Q: What does WC give for ordered NaCl$_{0.75}$Br$_{0.25}$ in I4/mmm?
A: The m$_h$* (harmonic average over directions) is 1.293 m_e.

Task: estimate the DFT (PBE) result for MgPb$_2$S$_2$Se in Imm2 (+1% (100) biaxial strain) (remark: doubtful).
Answer: m$_h$* (harmonic average over directions) 0.346 m_e

Q: What does PBE+D3(BJ) give for Si$_2$CN$_4$ in Aea2 (remark: doubtful)?
A: The m$_h$* (harmonic average over directions) is 2.453 m_e.

Task: estimate the DFT (PBE) result for ZnBi2SnO6 in R3.
Answer: m$_h$* (harmonic average over directions) 2.181 m_e

Q: What does DFT (PBEsol) give for ordered Sn$_{0.5}$Si$_{0.5}$O$_2$ in P2$_1$ (-0.5% (010) biaxial strain)?
A: The m$_h$* (harmonic average over directions) is 4.707 m_e, the E$_{strain}$ is 0.267 meV atom⁻¹ and the half-trace of the in-plane stress tensor (compression negative) is -0.228 GPa.

Task: estimate the WC result for InGaScAlS$_6$ in R3.
Answer: m$_h$* (harmonic average over directions) 1.074 m_e

Task: estimate the revPBE result for InAl$_2$GaS$_6$ in R3 ((11$\bar{2}$0) plane strained biaxially by +3.6%, remaining dimensions unchanged).
Answer: m$_h$* (harmonic average over directions) 0.647 m_e

Task: estimate the GFN1-xTB (tight binding) result for WSSe in Cm ((100) plane strained biaxially by +1.6%, remaining dimensions unchanged).
Answer: m$_h$* (harmonic average over directions) 0.700 m_e, E$_{strain}$ 6.214 meV atom⁻¹ and half-trace of the in-plane stress tensor (compression negative) 3.361 GPa